the gas-phase reaction ZrCl3(NHtBu) → ZrCl3(NH2) + Me2C=CH2 / transition-state theory on CCSD(T)//PBE0-D3(BJ) (remark: not checked against measurements) / log10 k∞ (s⁻¹) at 200 °C -15.3 / log10 k∞ (s⁻¹) at 300 °C -10.1 / log10 k∞ (s⁻¹) at 400 °C -6.4
gas-phase reaction As(OiPr)3 → As(OH)(OiPr)2 + propene / transition-state theory on r²SCAN-D4//PBE0-D3(BJ) (remark: not checked against measurements) / log10 k∞ (s⁻¹) at 200 °C -10.8 / log10 k∞ (s⁻¹) at 300 °C -6.5 / log10 k∞ (s⁻¹) at 400 °C -3.4
gas-phase reaction Ti(NHEt)(NMe2)3 → Ti(NH2)(NMe2)3 + C2H4 / transition-state theory on PBE0-D3(BJ) (remark: not checked against measurements) / log10 k∞ (s⁻¹) at 200 °C -16.4 / log10 k∞ (s⁻¹) at 300 °C -11.2 / log10 k∞ (s⁻¹) at 400 °C -7.6
gas-phase reaction AlH2(SH) → AlH + H2S / transition-state theory on ωB97M-V//PBE0-D3(BJ) (remark: not checked against measurements) / log10 k∞ (s⁻¹) at 200 °C -17.9 / log10 k∞ (s⁻¹) at 300 °C -12.4 / log10 k∞ (s⁻¹) at 400 °C -8.5
gas-phase reaction MoHF5 → MoF4 + HF / transition-state theory on ωB97M(2)//PBE0-D3(BJ) (remark: not checked against measurements; the products need a change of spin) / log10 k∞ (s⁻¹) at 200 °C 6.0 / log10 k∞ (s⁻¹) at 300 °C 7.3 / log10 k∞ (s⁻¹) at 400 °C 8.3
the gas-phase reaction Ti(OMe)3(OEt) → Ti(OH)(OMe)3 + C2H4 / transition-state theory on r²SCAN-D4//PBE0-D3(BJ) (remark: not checked against measurements) / log10 k∞ (s⁻¹) at 200 °C -13.8 / log10 k∞ (s⁻¹) at 300 °C -8.9 / log10 k∞ (s⁻¹) at 400 °C -5.5
gas-phase reaction ZnH(OtBu) → Zn + tBuOH / transition-state theory on ωB97M-V//PBE0-D3(BJ) (remark: not checked against measurements) / log10 k∞ (s⁻¹) at 200 °C -16.2 / log10 k∞ (s⁻¹) at 300 °C -10.9 / log10 k∞ (s⁻¹) at 400 °C -7.2
gas-phase reaction NiHBr → Ni + HBr / transition-state theory on ωB97M(2)//PBE0-D3(BJ) (remark: not checked against measurements; the saddle lies below the separated products; a ground state's spin is unsure; the program warned about an electronic state) / log10 k∞ (s⁻¹) at 200 °C -7.2 / log10 k∞ (s⁻¹) at 300 °C -3.3 / log10 k∞ (s⁻¹) at 400 °C -0.7
gas-phase reaction AsH2(iBu) → AsH + isobutane / transition-state theory on ωB97M(2)//PBE0-D3(BJ) (remark: not checked against measurements; the products need a change of spin) / log10 k∞ (s⁻¹) at 200 °C -9.1 / log10 k∞ (s⁻¹) at 300 °C -5.2 / log10 k∞ (s⁻¹) at 400 °C -2.5
gas-phase reaction Ga(tBu)3 → GaH(tBu)2 + Me2C=CH2 / transition-state theory on ωB97M-V//PBE0-D3(BJ) (remark: not checked against measurements) / log10 k∞ (s⁻¹) at 200 °C -2.9 / log10 k∞ (s⁻¹) at 300 °C 0.0 / log10 k∞ (s⁻¹) at 400 °C 2.0
gas-phase reaction ZnHCl → Zn + HCl / transition-state theory on ωB97M-V//PBE0-D3(BJ) (remark: not checked against measurements; the program warned about an electronic state) / log10 k∞ (s⁻¹) at 200 °C -18.3 / log10 k∞ (s⁻¹) at 300 °C -12.6 / log10 k∞ (s⁻¹) at 400 °C -8.6
gas-phase reaction SiF3(NMe2) → SiHF3 + MeN=CH2 / transition-state theory on ωB97M-V//PBE0-D3(BJ) (remark: not checked against measurements) / log10 k∞ (s⁻¹) at 200 °C -23.0 / log10 k∞ (s⁻¹) at 300 °C -16.7 / log10 k∞ (s⁻¹) at 400 °C -12.3